DFT results

DFT-PBEsol gives Be2MnNb [R-3m] a rigidity modulus of 72 GPa and a modulus of elasticity of 189 GPa.
DFT-HSE06 predicts that Be4O3CN2 [Amm2] has a calculated E_g of 3.76 eV.
r2SCAN+rVV10 predicts that Ti2SeS2 [P21/m] has a magnetic moment of 0.00 μ_B/atom.
DFT-r2SCAN predicts that Al3CrTi12 [P-6m2] has a formation energy of -0.18 eV atom⁻¹.
DFT-r2SCAN predicts that NiTiGe [P63mc] has a calculated direct band gap of 0.51 eV.
DFT-r2SCAN gives Zn4CoLa2 [P4/nmm] a mass density of 7.27 g/cm³, a formation energy with respect to competing phases of 119 meV/atom, an E_coh per atom of 2.86 eV atom⁻¹ and a density of states at the Fermi energy of 0.44 per eV per atom.
DFT-r2SCAN gives BiBaSbSe2 [P21/m] a formation energy of -1.07 eV atom⁻¹.
DFT-HSE06 gives AgCd2InS4 [Pmn21] a calculated E_g of 1.89 eV.
r2SCAN+rVV10 predicts that MgAlBO4 [Pnma] has a formation energy of -3.08 eV atom⁻¹.
DFT-PBEsol gives LiTiO2 [C2/m] a formation energy of -2.72 eV atom⁻¹.
r2SCAN+rVV10 gives ScNaGeS4 [Pnma] a mean atomic volume of 21.9 Å³ per atom.
r2SCAN+U predicts that FeAgRbF6 [P-421m] has a mean atomic volume of 16.3 Å³ per atom.
DFT-r2SCAN gives Mg2Ga2Tc2O9 [P-3c1] a formation energy of -2.13 eV atom⁻¹.
r2SCAN+rVV10 predicts that B2O2S [P-1] has a mass density of 2.03 g/cm³, a formation energy with respect to competing phases of 34 meV/atom and an E_coh per atom of 6.12 eV atom⁻¹.
DFT-r2SCAN predicts that inverse Heusler NiMn2Sb has a magnetic moment of 0.15 μ_B/atom.
DFT-r2SCAN predicts that the (110) surface of Mo2MnRu3Al2 [Pn-3m] has a surface formation energy of 2.27 J/m^2.